1. Sb₂CO₅ [No. 44], at a pressure of 4.5 GPa: DFT (LDA) CBM effective mass 0.55 m₀
2. InYGeSiO₇ [No. 1]: PET-OMat-S+D3(BJ) (machine-learned potential) volume per atom 13 Å³/atom
3. HgZnSeTe [R3m], -3% uniaxial strain along [0001]: PBE+D3(BJ) E_strain 5.506 meV per atom, uniaxial stress (tension positive) -1.919 GPa
4. TaNbO5 [P2/m], +3.38% shear strain between [010] and [100]: HSE06@PBE calculated minimum direct band gap 4.177 eV
5. GeHf2O6 [C222]: DFT-PBE (remark: doubtful) hole effective mass (harmonic mean over directions) 2.789 m₀
6. SnW₂TaSe₃S₅ [No. 156]: DFT-r2SCAN (remark: doubtful: it includes the strain energy of another functional's geometry) ΔHf -0.6 eV atom⁻¹
7. InScYN₃ [No. 107]: DFT-PBE hole effective mass (harmonic mean over directions) 0.378 m₀, GH 101.3 GPa, polycrystalline Young's modulus (Hill) 251.6 GPa, elastic constant C11 322.9 GPa, elastic constant C12 61.50 GPa
8. ordered Mo₀.₅W₀.₅N [No. 164], uniaxially strained by -3.6% along [0001]: DFT-PBE volume per atom 10 Å³/atom
9. ordered Si₀.₅Ge₀.₅ [No. 8], (010) biaxial strain, ε = -1%: DFT-PBEsol CBM effective mass 0.26 m₀
10. PbGe [No. 119]: DFT-PBEsol density of electronic states g(E) within roughly 0.2 eV on either side of the Fermi level 0.502 states/eV per atom, Fermi velocity averaged over the Fermi surface 11.80 10⁵ m/s
11. MnP-type nickel monosilicide, +4.5% shear, axes [010] and [100]: optB88-vdW density of electronic states g(E) within roughly 0.2 eV on either side of the Fermi level 0.265 states/eV per atom
12. GaSbSTe2, sheet: DFT (LDA) (remark: doubtful) ionization potential (IP) 5.8 eV